A gain peak (mostly the O-H stretch of hydrogen-bonded OH bonded to Si) in the infrared difference spectrum (after less before, reacting groups only, field normal to the surface, 20 cm-1 line width) of the step O-HfCl3* + N2H4 → O-HfCl2(NHNH2)* + HCl (earlier: HfCl4 binds at O-H and loses Cl as HCl) on hydroxylated (101) face of α-cristobalite SiO2 with 4.9 OH nm⁻² present as single silanols (supercell cross-section 1.6 nm²) was studied in r2SCAN+rVV10 (remark: such values missed their lab check in r2SCAN+rVV10; the product may have lower forms), where its band position (harmonic approximation) equals 3273 1/cm.
Within r2SCAN+rVV10, the band of the Si-H stretch of SiH bonded to Ge and two Si (one mode per cell) at the reacting site before the step SiH2Cl2(g) → SiHCl2* + H* (at two bonded surface atoms (bare Ge and bare Ge)) on (110)-oriented silicon with hydrogen surface termination outside the reaction site (supercell cross-section 1.3 nm²) is found to have a band position (harmonic approximation) of 2129 1/cm, an anharmonic frequency (Morse estimate) of 2049 1/cm and a harmonic vibrational frequency upon H-to-D isotopic substitution of 1531 1/cm.